Si3H8* → SiH3SiHSiH3* + H* on Ni/Si-terminated NiSi(111) with 1.9 (EtCp) per nm² already adsorbed, 1.54 nm² of surface per periodic cell
functional: optB88-vdW//rev-vdW-DF2
remark: not checked against measurements
reaction energy with each species adsorbed separately: -1.49 eV

(101) surface of α-cristobalite SiO2 with 4.9 Q³ silanols per nm², reaction O-W(NtBu)2(NMe2)* → O-WH(NtBu)2* + MeN=CH2 (β-hydride elimination; following O-H* + W(NtBu)2(NMe2)2 → O-W(NtBu)2(NMe2)* + HNMe2; the grafted W is bonded to one O of the surface), calculated in a cell of 1.63 square nanometers
functional: r²SCAN+rVV10
remark: not checked against measurements
reaction energy ΔE with the products at infinite separation: 2.23 eV
reaction energy to the bound products, pre-desorption: 1.67 eV
energy required to desorb the gaseous product: 0.55 eV

splitting of adsorbed cyclo[CH(SiCl)CHCHCHCH] into surface-bound cyclopentadienyl and SiCl on the silicon-terminated (210) face of HfSi (lattice constants b < c < a)
functional: RPBE//rev-vdW-DF2
remark: not checked against measurements
reaction energy with each species adsorbed separately: -0.25 eV

GaN(0001) with 75 % F coverage relative to top-layer Ga, ligand transfer F* + TiCl4 → Cl* + TiFCl3, which hands Cl to a top Ga atom (originally bonded to 3 N and 3 F), simulation cell with a 1.40 nm² cross-section parallel to the surface
functional: HSE06-D3(BJ)//r²SCAN+rVV10
remark: not checked against measurements; other bonds change too; the polar slab has an unscreened field
reaction energy from the strongest-bound state located to the separated products: 2.99 eV

reaction AlH2(Me-amd)* → AlH(Me-amd)* + H* on Al/Ru-terminated RuAl(110), Me-amd: N,N'-dimethylacetamidinate
functional: r²SCAN+rVV10//rev-vdW-DF2
remark: this method puts whole depositions too far uphill; the slab's lower magnetic state isn't used
reaction energy with each species adsorbed separately: 0.04 eV

SiH2Br2(a) → SiHBr2(a) + H(a) on the W(110) facet
functional: r²SCAN+rVV10//rev-vdW-DF2
remark: not checked against measurements
reaction energy with each species adsorbed separately: -0.30 eV

elementary step CH2NH* → CH2N* + H* at the Co/Si-terminated (110) surface of CoSi2
functional: rev-vdW-DF2
remark: not checked against measurements
reaction energy with each species adsorbed separately: 0.36 eV

decomposition of surface-bound SiBr3CH3 to surface-bound SiBr2CH3 and Br on Si-terminated ZrSi2(021) (c < a < b)
functional: RPBE//rev-vdW-DF2
remark: not checked against measurements
reaction energy with each species adsorbed separately: -1.25 eV

CH4(ads) → CH3(ads) + H(ads) over CH3-precovered (7.8 per nm²) Al/Ir-terminated IrAl(110), 1.02 nm² of surface per periodic cell
functional: RPBE//rev-vdW-DF2
remark: not checked against measurements
reaction energy with each species adsorbed separately: 2.08 eV

θ-TaN(0001) with Ta termination, bare, etch step CCl4(g) → CCl (on 3 Ta) + 3 Cl (each on 3 Ta) (CCl4 breaking its C-Cl bond), simulation cell with a 0.89 nm² cross-section parallel to the surface
functional: r²SCAN+rVV10
remark: not checked against measurements; its electronic state is in doubt; the surface is metastable, as it has a lower form
reaction energy ΔE_r from the isolated reactants to the product: -12.22 eV

cleavage of HCN* into CN* and H* on Al/Cu-terminated η2-CuAl(001) (setting with b shortest and a longest)
functional: RPBE//rev-vdW-DF2
remark: not checked against measurements
reaction energy with each species adsorbed separately: -0.10 eV

SiH2I2(a) → SiH2I(a) + I(a) on Si-terminated t-MoSi2(112) predosed to a coverage of 8.1 Cl atoms/nm², 1.24 nm² of surface per periodic cell
functional: rev-vdW-DF2
remark: not checked against measurements; the surface itself rearranges; the layer rearranges into a higher form than its reference, and a lower one may exist; the layer rearranges into a lower form than its reference; the layer has a lower arrangement that the search missed; may include a further rebuilding of the surface
reaction energy with each species adsorbed separately: 1.10 eV

the reaction Al(CH2CHCH2)Cl* → AlCl* + CH2CHCH2* on Al-terminated NiAl(100)
functional: optB88-vdW//rev-vdW-DF2
remark: this method puts whole depositions too far uphill
reaction energy with each species adsorbed separately: -0.82 eV

the reaction CH3N(CH2)CH3* → CH3N(CH2)CH2* + H* on Al-terminated Ni2Al3(10-11)
functional: r²SCAN+rVV10//rev-vdW-DF2
remark: not checked against measurements
reaction energy with each species adsorbed separately: -0.45 eV

adsorbate-free As-terminated Si(001) surface with 2×1 periodicity, reaction Ga (adatom) + As (top layer) → Ga (top layer) + As (adatom) (an adatom's exchange into the top layer), cell cross-section 2.36 nm² parallel to the surface
functional: HSE06-D3(BJ)//r²SCAN+rVV10
remark: not checked against measurements
ΔE_rxn: 0.41 eV

CH3(ads) → CH2(ads) + H(ads) on Si-terminated PtSi(011), axes b < a < c, at an Si precoverage of 15.8 nm⁻², 1.58 nm² of surface per periodic cell
functional: rev-vdW-DF2
remark: not checked against measurements; the surface itself rearranges; the layer rearranges into a lower form than its reference; an adsorbed state may be short-lived; the search may have missed a lower arrangement of the layer
reaction energy with each species adsorbed separately: 0.18 eV